{"compound": "fergusonite NbLaO4", "space_group": "C2/c", "method": "HSE06+BSE", "remark": "doubtful", "binding energy of the first direct exciton [eV]": 0.750, "index of refraction at 589 nm (excitons included)": 2.198, "expt.": "refractive index 2.094 (fergusonite, single crystal, middle principal value)"}
{"compound": "hexagonal close-packed Lu", "method": "DFT-r2SCAN", "remark": "without LO-TO splitting", "ω_max(Γ) [cm-1]": 127}
{"compound": "Cu3ZnO4", "space_group": "P-43m", "method": "DFT-r2SCAN", "DOS within ~0.4 eV of EF [states/eV per atom]": 0.929, "Voigt–Reuss–Hill shear modulus [GPa]": 22.42, "Young's modulus E in the Hill approximation [GPa]": 64.15, "second-order elastic constant C11 [GPa]": 165.8, "second-order elastic constant C12 [GPa]": 148.8, "second-order elastic constant C44 [GPa]": 41.93}
{"compound": "tetragonal Ag2CaSe4", "space_group": "I41/a", "method": "DFT-r2SCAN", "cell volume per atom [Å3/atom]": 24.6}